When orthorhombic Fe5CoPd2Pt2 (Pmm2, #25) is calculated with r2SCAN, the E_f is -0.18 eV atom⁻¹.